First-principles data

the gas-phase dissociative electron attachment e⁻ + SnMe3F → SnMe3⁻ + F was studied in PBE0-D3(BJ)//ωB97X-D3(BJ) (remark: not checked against measurements), where its Eth (thermochemical, 0 K) equals 3.71 eV. the P6₃mc phase of ZnO with 2.08% of its zinc atoms replaced by molybdenum (8.8×10²⁰ cm⁻³) (periodic neutral impurities, r2SCAN lattice of the undoped host, spin-orbit coupling neglected) was studied in r²SCAN (remark: the same calculation in HSE06 missed its lab check), where its theoretical change in Eg with doping (host-like valence edge to host-like conduction edge) equals -0.028 eV. Within PBEsol + Boltzmann transport with a constant relaxation time, klockmannite CuSe [P63/mmc] (r2SCAN structure) (remark: the same calculation in r2SCAN missed its lab check on Hall coefficients for a constant mean free path; so anisotropic that a polycrystal's value can lie far from the mean) is found to have a normal Hall coefficient at 295 K (low field along a, negative for n-type conduction) of 4.45 ×10⁻¹⁰ m³/C, an ordinary Hall coefficient R0 in the low-field limit (T = 295 K, H ∥ c, negative for electrons) of 7.48 ×10⁻¹⁰ m³/C and a directionally averaged low-field Hall coefficient R0 at T = 295 K of 5.46 ×10⁻¹⁰ m³/C. Within HSE06 on r2SCAN+rVV10 geometries, polar orthorhombic (Pca21) HfO2 with La on 6.25% of the cation sites and Mo on 3.12% of the cation sites (stress-free, one quasi-random Hf29La2MoO64 cell, uniform polarization reversal with the polar and spacer layers swapping roles) (remark: another path to the same state is lower) is found to have a theoretical bandgap energy (at the transition state) of 3.64 eV.